r2SCAN+rVV10 predicts that MoW3Se4S4 (space group Pm, no. 6) (remark: doubtful: it includes the strain energy of another functional's geometry) has a formation energy of -0.8 eV/atom. PBE predicts that GaLiSe2 (space group R3m, no. 160) has a formation energy of -0.8 eV/atom. PBEsol gives V4CaNa2O12 (space group P4/nbm, no. 125) a formation energy of -2.5 eV/atom. r2SCAN+rVV10 gives a sheet of HfZr3S2Se4Te2 (remark: doubtful: it includes the strain energy of another functional's geometry) a formation energy of -1.4 eV/atom. LDA predicts that Be2TeSe (space group Cm) has a formation energy of -0.6 eV/atom. PBE+D3(BJ) gives MoSTe (space group Cm, no. 8) a formation energy of -0.6 eV/atom. PBE predicts that TiTaNbMo3 (space group Cmm2) (remark: doubtful: it includes the strain energy of another functional's geometry) has a formation energy of 0.0 eV/atom. PET-OMAD-S (machine-learned potential) gives NbSiC2 (space group R3m, no. 160) a formation energy of 0.1 eV/atom. PET-OMAD-S (machine-learned potential) predicts that alpha-SnSe (space group Pnma) (remark: doubtful: it includes the strain energy of another functional's geometry) has a formation energy of -0.4 eV/atom. When it is measured, the formation enthalpy is -21.7 kcal/mol (298 K, hot-zone calorimetry). PBE+D3(BJ) predicts that Sn3CdO4 (space group Amm2, no. 38) has a formation energy of -1.2 eV/atom. PET-OMat-S (machine-learned potential) predicts that HgCd2S2Se (space group P3m1) has a formation energy of -0.5 eV/atom. PET-MAD-S 1.6+D3(BJ) (machine-learned potential) predicts that GaIn2As3 (space group Imm2, no. 44) has a formation energy of -0.4 eV/atom. PBEsol gives CoCuSi4 (space group R-3m) a formation energy of -0.2 eV/atom. PBEsol predicts that TaScC2 (space group R-3m, no. 166) has a formation energy of -0.8 eV/atom. PBE+D3(BJ) gives BiSbTe3 (space group P21/m, no. 11) a formation energy of -0.2 eV/atom. PBEsol gives InGaN2 (space group P3m1) a formation energy of -0.3 eV/atom. PBEsol predicts that Cd5TiY3Si6 (space group P31m, no. 157) has a formation energy of -0.3 eV/atom. PBEsol predicts that Li2SeS (space group P63mc, no. 186) has a formation energy of -0.9 eV/atom. LDA predicts that ZrSe3 (space group P21/m, no. 11) (remark: doubtful: it includes the strain energy of another functional's geometry) has a formation energy of -1.1 eV/atom. r2SCAN+D3(BJ) predicts that LiNa3C2O6 (space group Cm, no. 8) (remark: doubtful: it includes the strain energy of another functional's geometry) has a formation energy of -1.9 eV/atom. PET-OMat-S (machine-learned potential) gives L10 PdNi a formation energy of 0.0 eV/atom. r2SCAN gives BaNaP (space group P-62m, no. 189) a formation energy of -1.0 eV/atom. PET-MAD-S 1.6 (machine-learned potential) gives In4AsN3 (space group P-43m, no. 215) a formation energy of 0.0 eV/atom. PET-OMat-S (machine-learned potential) gives Ni2Pd3Co (space group C2/m, no. 12) a formation energy of 0.1 eV/atom.